HSE06-D3(BJ)//r2SCAN+rVV10 predicts that tetraisopropoxohafnium adsorbed on a full inhibitor layer of bis(dimethylamino)dimethylsilane (bound by SiMe2(NMe2)2 + H* → SiC4H12N* + C2H7N; 2.1 per nm²), less one molecule per cell, on OH-terminated amorphous SiO₂ (4.1 OH nm⁻²) (lateral cell area: 1.45 nm²) (remark: not checked against measurements; crowded by its periodic images; one patch of a glass that a learned potential made; the reference layer relaxed to a lower form; the slab has a lower form) has a molecular adsorption energy (negative if bound) of -1.31 eV.